DFT results

Formula  Space group  Case  Method  Remark  Result
Ta3N5  No. 63  Pd substituting for Ta (PdTa), 4c site, 6 N neighbors at an average distance of 2.08 Å, Δμ_Pd = -0.16 eV and Δμ_Ta = -1.68 eV relative to the pure elements  r²SCAN with HSE06 band edges  a lower state may be missing; not checked against measurements  formation energy with Fermi level at valence band top (charge -1) 7.17 eV; formation energy with Fermi level at valence band top (charge -2) 8.57 eV; formation energy with Fermi level at valence band top (charge -3) 10.24 eV
AlSb  -  Pd interstitial defect (Pd_{i}), growth conditions chosen to minimise the dopant's formation energy, Pd chemical potential -1.36 eV referenced to the element  r²SCAN+rVV10 with HSE06 band edges  a lower state may be missing; the defect may not keep this charge in a larger cell; not checked against measurements  formation energy with Fermi level at valence band top (charge +3) 2.48 eV; formation energy with Fermi level at valence band top (charge +2) 1.92 eV; formation energy with Fermi level at valence band top (charge +1) 1.69 eV